Interstitial O in HfO2 (space group Pca21) (charge -1, spin 1/2, about C1 symmetry, nucleus: Hf with 7 O at 2.05 to 2.21 Å, 2.07 Å from the atom with the most spin) was studied in PBEsol on HSE06 geometries (remark: this charge is never the stable one; the electron may be partly the host's own; the isotropic part lacks core polarization), where its A_iso(¹⁷⁷Hf) equals -7.72 MHz and its axial hyperfine constant b of hafnium-177 with A∥ = a + 2b equals -0.34 MHz.